{"compound": "orthorhombic Hf3Zr2MnGaSb2", "space_group": "No. 38", "method": "rev-vdW-DF2", "remark": "doubtful: it includes the strain energy of another functional's geometry", "energy of mixing ΔE_mix (reference states: Hf3Zr3GaSb2 and Hf3Mn3GaSb2, both in space group P-62m) [meV atom⁻¹]": 54.21}